{"formula": "ZrRhSi", "sg": "Pnma", "xc": "SCAN", "remark": "doubtful: it includes the strain energy of another functional's geometry", "energy of formation [eV/atom]": -1.21}
{"formula": "Fe2NiSi", "sg": "F-43m", "xc": "PBEsol", "energy of formation [eV/atom]": -0.34}
{"formula": "Ti3Hf", "sg": "Amm2", "xc": "OFR2", "energy of formation [eV/atom]": 0.04}
{"formula": "Ga2PSb", "sg": "Cm", "xc": "r²SCAN", "energy of formation [eV/atom]": -0.31}
{"formula": "GaAl2BAs4", "sg": "P3m1", "xc": "TPSS", "energy of formation [eV/atom]": -0.16}
{"formula": "Li2HgSe", "sg": "Fm-3m", "xc": "HSE06", "energy of formation [eV/atom]": -0.75}
{"formula": "V2TaNbC4", "sg": "P2/m", "xc": "HSE06", "energy of formation [eV/atom]": -0.60}
{"formula": "MgScHf2N", "sg": "P4/mmm", "xc": "LDA", "energy of formation [eV/atom]": -0.90}